{"formula": "ZnCuTi2Si4", "sg": "P-4m2", "case": "+1.2% isotropic strain within the (110) plane", "xc": "PET-OMAD-S (machine-learned potential)", "strain energy [meV atom⁻¹]": 3.232, "avg. in-plane stress (+ = tension) [GPa]": 3.074}
{"formula": "ScBiAu2O4", "sg": "P-3m1", "case": "+1.5% isotropic strain within the (0001) plane", "xc": "r2SCAN meta-GGA", "strain energy [meV atom⁻¹]": 2.554, "avg. in-plane stress (+ = tension) [GPa]": 1.914}
{"formula": "trigonal Se", "sg": "P3221", "case": "-0.5% biaxial strain in the (0001) plane", "xc": "r2SCAN+rVV10", "strain energy [meV atom⁻¹]": 0.176, "avg. in-plane stress (+ = tension) [GPa]": -0.108}
{"formula": "ordered Sn0.25Ge0.75", "sg": "P-4m2", "case": "+1% isotropic strain within the (110) plane", "xc": "GFN1-xTB (tight binding)", "strain energy [meV atom⁻¹]": 1.504, "avg. in-plane stress (+ = tension) [GPa]": 0.903}